Task: estimate the r2SCAN result for MgCuCsF6 in Imma, #74.
Answer: m_h* (∥ a) 5.0 m₀

Task: estimate the r2SCAN+rVV10 result for UTb2K2S6 in C2/m, #12.
Answer: effective hole mass parallel to b 36 m₀